Computed values

| Compound | Space group | System | Theory | Remark | Result | lab value |
|---|---|---|---|---|---|---|
| Cs$_{3}$ClBr$_{2}$ | P-3m1 | neutral cesium vacancy defect (next to 3 Br and 3 Cl), 24 atoms/cell | r2SCAN | - | average outward displacement of the defect's nearest neighbors 0.220 Å; largest displacement magnitude among host-lattice atoms 0.239 Å | - |
| calcium zirconate | - | (010)-oriented slab, thickness ≈ 10 Å, indices referred to the ordered cell, Zn substituted for the outermost Ca | HSE06 | - | theoretical E$_{g}$^dir 3.881 eV | - |
| TiPt3SSe7 | Cm | neutral Pt vacancy (site 2 of 3), 24-atom cell, from the pure elements | rVV10 | doubtful: it relaxed to a cell whose proportions differ from the given one's by over 8% | formation energy 2.59 eV | - |
| InGa$_{4}$BP$_{6}$ | P1 | neutral phosphorus vacancy defect (site 6 of 6), 24-atom supercell, elemental reference states | LDA | doubtful: it includes the strain energy of another functional's geometry | formation energy 1.66 eV | - |
| La$_{5}$Ag$_{2}$Zn | I4/mcm | neutral silver vacancy defect, 32-atom supercell, elemental reference states | r2SCAN | - | formation energy 1.09 eV | - |
| Sc$_{2}$In$_{2}$GaN$_{5}$ | C2/m | - | r2SCAN | - | ΔE$_{f}$ -0.83 eV atom⁻¹ | - |
| Ti$_{3}$NbGe$_{8}$ | C222 | vanadium on the niobium site, 1 in every 4 substituted | optB88-vdW | - | average DOS within approximately ±0.4 eV of the Fermi level 0.355 states/eV per atom | - |
| WMoSi$_{4}$C$_{6}$ | P3m1 | neutral carbon vacancy defect (site 5 of 6), 48 atoms/cell | HSE06 | - | average DOS within approximately ±0.4 eV of the Fermi level 0.216 states/eV per atom | - |
| lithium oxide | Pnma | - | LDA | - | theoretical largest gap near E$_{F}$ 5.785 eV; theoretical electronic gap between occupied and empty levels 5.785 eV | Li2O (Fm-3m): band gap = 8.0 eV (single crystal) |
| calcium oxide | - | cadmium on the calcium site, 1 in every 16 substituted | TM | - | ΔE$_{sub}$ 3.67 eV | - |
| Sr$_{2}$SiGeS$_{6}$ | Fm-3m | - | WC | - | ΔE$_{f}$ -0.93 eV atom⁻¹ | - |
| NiAuIn$_{4}$ | P4/mmm | neutral hydrogen interstitial defect, 24 atoms/cell | HISS | - | average DOS within approximately ±0.4 eV of the Fermi level 0.282 states/eV per atom | - |
| ferrous pyrophosphate | P2$_{1}$/c | (010) surface plane, 9.8 Å thin film | r2SCAN | - | maximum local spin moment 3.531 Bohr magnetons | - |
| calcium titanate | R-3 | (10-11) surface plane, 13.1 Å thin film | LDA | - | valence band maximum below the vacuum level 5.25 eV | - |
| TiNb2Ge6 | C222 | (001) surface, 6.8 Å film | HISS | doubtful: it includes the strain energy of another functional's geometry | surface energy 2.22 J/m² | - |
| Ta$_{3}$PbS$_{6}$ | P6$_{3}$/mcm | antimony on the tantalum site (site 1 of 2), 1 in every 12 substituted | r2SCAN+rVV10+SOC | - | ΔE$_{sub}$ 5.01 eV | - |
| roquesite (copper indium sulfide) | - | thallium on the indium site, 1 in every 8 substituted | r2SCAN | - | length of lattice vector a 5.537 Å; cell parameter along the c axis 11.14 Å; mean dopant–neighbour distance over the 4 closest atoms 2.578 Å; relative change in mean atomic volume 0.664 % | - |
| BaPd2Bi3 | R-3m | - | r2SCAN | - | length of lattice vector a 8.790 Å; cell parameter along the c axis 16.50 Å | - |
| Ca2MgRh3 | P63/mmc | (10-10) surface, 9.5 Å film | BLYP | doubtful: it includes the strain energy of another functional's geometry | surface energy 1.00 J/m² | - |
| TaNb$_{3}$O$_{8}$ | Immm | (001) surface plane, 10.5 Å thin film | r2SCAN | - | average nearest-neighbor distance 1.959 Å; film thickness measured between the outermost atomic centers 9.508 Å; shortest nearest-neighbor distance 1.843 Å | - |
| Hf$_{2}$Mn$_{3}$Ga | P6$_{3}$/mmc | lead on the gallium site, 1 in every 6 substituted | optB88-vdW | - | average DOS within approximately ±0.4 eV of the Fermi level 1.023 states/eV per atom | - |
| Sc$_{2}$SeS | R3m | (11-20) surface plane, 9.1 Å thin film | PBEsol | - | vacuum work function 3.28 eV | - |
| Sb$_{6}$S$_{4}$Te$_{5}$ | C2/m | two-dimensional crystal, 2-layer | r2SCAN+D3(BJ) | - | valence band maximum below the vacuum level 5.33 eV | - |
| ScIn$_{2}$N$_{3}$ | P-3m1 | (10-10) surface plane, 5.6 Å thin film | PBEsol | - | vacuum work function 5.18 eV | - |
| Ir6Cu6Al11Ga | P1 | close pair | r2SCAN | - | shortest Ga–Ga distance 2.960 Å | - |
| WCr$_{4}$Ga | F-43m | molybdenum on the chromium site, 1 in every 16 substituted | HSE06 | - | ΔE$_{sub}$ -0.43 eV | - |
| Tl$_{2}$CuNiF$_{6}$ | P4/mmm | neutral fluorine vacancy defect (next to 1 Cu and 1 Ni), 30 atoms/cell | r2SCAN | not the ground state | average DOS within approximately ±0.4 eV of the Fermi level 0.120 states/eV per atom; spin polarization near E$_{F}$ -97.05 %; total magnetization of the cell 8 Bohr magnetons; maximum local spin moment 1.757 Bohr magnetons | - |
| Pd$_{3}$Se | Cmcm | (110) surface plane, 4.5 Å thin film | r2SCAN | - | surface energy 1.14 J/m² | - |
| NdTe3 | Cmcm | sheet, 2 layers | rVV10 | - | magnetic moment per atom 0.75 Bohr magnetons per atom | - |
| Ga₂SSeTe | #9 | (010) face, 6.9 Å slab | LDA | - | conduction band minimum below the vacuum level 4.43 eV | - |
| Y$_{2}$CoS$_{2}$Te$_{2}$O$_{14}$ | P-1 | lanthanum on the yttrium site, 1 in every 4 substituted | r2SCAN+rVV10 | doubtful: it includes the strain energy of another functional's geometry | ΔE$_{sub}$ 0.22 eV | - |
| Pt4Ni4Ga | I4/mmm | - | GAM | - | average DOS within approximately ±0.2 eV of the Fermi level 1.126 states/eV per atom; spin polarization near E$_{F}$ -55.14 %; maximum local spin moment 0.616 Bohr magnetons | - |